First-principles data

With r2SCAN+U, we obtain for monoclinic K2Ni(SeO4)2·6H2O (space group #14) a dNN(H–O) of 0.98 angstrom, a dNN(Se–O) of 1.64 angstrom, a dNN(Ni–O) of 2.01 angstrom and a dNN(K–O) of 2.74 angstrom.